DFT results

clean m-ZrO2(-111), surface Zr atom (bonded to 6 O, and to Cl of the adsorbate; 1.3 Å below the adsorbate-free surface's top heavy atom; one of 4 alike) beside reacted SiHCl3 (split into Cl2HSi (on O and Zr) and Cl (on Zr)), coverage 0.75 per nm² | r2SCAN ΔSCF on r2SCAN+rVV10 geometries (remark: its lab check passed, but had no case like this; its calibration, in a metal, may not carry over; other products may be lower; less sure for a transition metal in a compound) | BE(Zr 3d5/2) relative to E_vac of the surface prior to adsorption (single-line experimental calibration): 186.82 eV